First-principles data

DD-r2SCANH with spin-orbit coupling predicts that Cs2Al2As2O7 (Imm2) has a DD-r2SCANH minimum direct gap minus fundamental gap of 0.11 eV.

DD-r2SCANH with spin-orbit coupling predicts that demicheleite-(I) (BiSI) (Pnma) has a DD-r2SCANH minimum direct gap minus fundamental gap of 0.03 eV.

DD-r2SCANH with spin-orbit coupling gives Li₁₀PbSi₂O₁₀ (#12) a DD-r2SCANH minimum direct gap minus fundamental gap of 0.00 eV.

DD-r2SCANH gives Mg₂Si (#225) a DD-r2SCANH minimum direct gap minus fundamental gap of 2.09 eV.

DD-r2SCANH with spin-orbit coupling gives CsLuZnSe₃ (#63) a DD-r2SCANH minimum direct gap minus fundamental gap of 0.03 eV.

DD-r2SCANH with spin-orbit coupling predicts that ThTiBr₄Cl₄ (#82) has a DD-r2SCANH minimum direct gap minus fundamental gap of 0.03 eV.

DD-r2SCANH with spin-orbit coupling gives ZnICl (#33) a DD-r2SCANH minimum direct gap minus fundamental gap of 0.00 eV.

DD-r2SCANH gives r-BN (R3m) a DD-r2SCANH minimum direct gap minus fundamental gap of 0.67 eV.

DD-r2SCANH with spin-orbit coupling predicts that RbBiS2 (C2/c) has a DD-r2SCANH minimum direct gap minus fundamental gap of 0.00 eV.

DD-r2SCANH with spin-orbit coupling gives rhombohedral BiI₃ a DD-r2SCANH minimum direct gap minus fundamental gap of 0.09 eV.

DD-r2SCANH with spin-orbit coupling predicts that Cs₂GeCl₄ (#62) has a DD-r2SCANH minimum direct gap minus fundamental gap of 0.10 eV.

DD-r2SCANH with spin-orbit coupling gives cotunnite (PbCl₂) a DD-r2SCANH minimum direct gap minus fundamental gap of 0.17 eV.

DD-r2SCANH with spin-orbit coupling predicts that KScMo₂O₈ (#164) has a DD-r2SCANH minimum direct gap minus fundamental gap of 0.00 eV.

DD-r2SCANH with spin-orbit coupling predicts that Ba₂TiSi₂O₈ (#100) has a DD-r2SCANH minimum direct gap minus fundamental gap of 0.08 eV.

DD-r2SCANH with spin-orbit coupling gives KLaS₂ (#166) a DD-r2SCANH minimum direct gap minus fundamental gap of 0.30 eV.

DD-r2SCANH with spin-orbit coupling predicts that KSn₂Ta₃O₁₀ (#123) has a DD-r2SCANH minimum direct gap minus fundamental gap of 1.22 eV.

DD-r2SCANH with spin-orbit coupling gives Ba₃I₅Cl (#38) a DD-r2SCANH minimum direct gap minus fundamental gap of 0.00 eV.

DD-r2SCANH with spin-orbit coupling gives KLaF₄ (#141) a DD-r2SCANH minimum direct gap minus fundamental gap of 0.00 eV.

DD-r2SCANH with spin-orbit coupling predicts that Rb₂ZrBr₆ (#225) has a DD-r2SCANH minimum direct gap minus fundamental gap of 0.00 eV.

DD-r2SCANH predicts that CaBe2P2 (P-3m1) has a DD-r2SCANH minimum direct gap minus fundamental gap of 0.78 eV.

DD-r2SCANH with spin-orbit coupling predicts that Sr₃Ga₂Se₆ (#15) has a DD-r2SCANH minimum direct gap minus fundamental gap of 0.00 eV.

DD-r2SCANH gives NaSi₂P₃ (#36) a DD-r2SCANH minimum direct gap minus fundamental gap of 0.06 eV.

DD-r2SCANH with spin-orbit coupling gives CsAl₃O₅ (#15) a DD-r2SCANH minimum direct gap minus fundamental gap of 0.00 eV.

DD-r2SCANH with spin-orbit coupling gives CsSrBiO₃ (#143) a DD-r2SCANH minimum direct gap minus fundamental gap of 0.15 eV.

DD-r2SCANH with spin-orbit coupling gives RbLiIBr (#63) a DD-r2SCANH minimum direct gap minus fundamental gap of 0.00 eV.

DD-r2SCANH with spin-orbit coupling predicts that MoO₃ (#107) has a DD-r2SCANH minimum direct gap minus fundamental gap of 1.13 eV.

DD-r2SCANH with spin-orbit coupling gives Ra₂TiO₄ (#63) a DD-r2SCANH minimum direct gap minus fundamental gap of 0.05 eV.

DD-r2SCANH with spin-orbit coupling predicts that BeSb₂ (#20) has a DD-r2SCANH minimum direct gap minus fundamental gap of 0.45 eV.

DD-r2SCANH with spin-orbit coupling gives LiTlO (R-3m) a DD-r2SCANH minimum direct gap minus fundamental gap of 0.11 eV.

DD-r2SCANH with spin-orbit coupling gives Ca₂HgAsP (#36) a DD-r2SCANH minimum direct gap minus fundamental gap of 0.00 eV.

DD-r2SCANH with spin-orbit coupling gives LaAs₂ (#9) a DD-r2SCANH minimum direct gap minus fundamental gap of 0.25 eV.

DD-r2SCANH with spin-orbit coupling predicts that CaIn₃P₃ (#156) has a DD-r2SCANH minimum direct gap minus fundamental gap of 0.00 eV.